DFT results

We ran BEEF-vdW on Ti2BN in Cmcm (+2.25% shear strain between [100] and [010]) and found that its DOS within ~0.2 eV of EF is 0.377 states/eV per atom, its E_strained − E_unstrained is 2.074 meV atom⁻¹ and its stress in shear is 3.009 GPa.

We ran mTASK on ZrPtPb in F-43m and found that its conduction-band effective mass is 0.80 m0.

We ran GFN1-xTB (tight binding) on Al₆As₅Sb in No. 21 and found that its bulk modulus B is 68 GPa.

When SrSbO₂Cl in No. 63 is calculated with DFT-LDA, the conduction-band effective mass is 0.69 m0.

When wurtzite CdS in No. 186 (+2% uniaxial strain along [0001], other dimensions held) is calculated with AM05, the frequency of the lowest Γ-point optical mode (negative values denote imaginary frequencies) is 48.57 cm-1.

When AgTaO₃ in No. 167 is calculated with N12, the calculated energy band gap is 2.06 eV.

We ran PET-MAD-S 1.6 (machine-learned potential) on SrPdH₆ in No. 166 and found that its frequency of the lowest Γ-point optical mode (negative values denote imaginary frequencies) is 115.4 cm-1.

We ran DFT (PBEsol) on zinc-blende MgSe (+1.6% biaxial strain in the (001) plane, other dimensions held) and found that its E_strained − E_unstrained is 3.984 meV atom⁻¹ and its mean in-plane stress σ∥ (positive = tensile) is 1.517 GPa.

When SrMnCoP₂ in No. 119 (on the lattice of SrMnIrP2) is calculated with HSE06 hybrid DFT, the calculated energy band gap is 0.00 eV.

When Ta2CrFe in Fm-3m (+1% biaxial strain in the (001) plane) is calculated with HSE06 hybrid DFT, the calculated energy band gap is 0.00 eV.

We ran r2SCAN meta-GGA on Mn₃Ag₃O₄ in No. 166 (remark: not the ground state) and found that its DOS within ~0.2 eV of EF is 0.248 states/eV per atom, its spin polarization near the Fermi level is -99.98 % and its largest on-site spin moment is 3.830 μB.

We ran HSE06 hybrid DFT on AlAsS₄ in No. 82 and found that its calculated minimum direct band gap is 3.080 eV.

We ran BEEF-vdW on ordered K₀.₇₅Rb₀.₂₅TlS in No. 156 and found that its V/N is 35.4 Å³ per atom.

We ran HSE06 hybrid DFT on TiRu₂ in No. 227 (on the lattice of TiCo2) and found that its DOS within ~0.2 eV of EF is 0.742 states/eV per atom.

We ran DFT (PBEsol) on TlCdRhCl₆ in No. 149 (-1% biaxial strain in the (10-10) plane) and found that its V/N is 27.2 Å³ per atom.

When La₄Se₃SCl₄ in No. 6 (+1.2% biaxial strain in the (001) plane) is calculated with M08-HX, the calculated minimum direct band gap is 4.372 eV.

When KS8 in I4/mmm is calculated with r2SCAN meta-GGA, the DOS within ~0.2 eV of EF is 0.540 states/eV per atom.

When VCrB in No. 46 is calculated with WC, the DOS within ~0.4 eV of EF is 0.666 states/eV per atom.

We ran HSE12s on ordered Cd₀.₆Zn₀.₄Se₀.₄Te₀.₆ in No. 44 and found that its calculated minimum direct band gap is 1.565 eV.

When NbPd2Zn3 in P4mm is calculated with DFT (PBEsol), the elastic stiffness constant C33 is 165.9 GPa, the elastic stiffness constant C44 is 94.29 GPa, the ν (Hill average) is 0.327, the longitudinal sound velocity vl (polycrystalline) is 4.843 km/s, the shear sound speed (polycrystalline) is 2.455 km/s and the Debye temperature ΘD from the average sound velocity is 336.4 K.

We ran RPA@PBEsol on VMo₂Co₉ in No. 164 (remark: doubtful: it includes the strain energy of another functional's geometry) and found that its ΔHf is 0.03 eV atom⁻¹.

When Ba₃NiO₄ in No. 139 is calculated with HSE06 hybrid DFT, the conduction-band effective mass is 0.93 m0.

When Si₂CSn in No. 42 (+1.2% biaxial strain in the (001) plane) is calculated with MS1, the V/N is 19.1 Å³ per atom.

When ordered Mg₀.₄Zn₀.₆O in No. 139 is calculated with mBEEF, the calculated minimum direct band gap is 3.548 eV. Experiment gives Mg0.4Zn0.6O (alloy, wurtzite, P63mc) an optical gap of 4.35 eV (film, 298 K, direct-gap plot, excitonic edge, barrier layer, optical transmittance).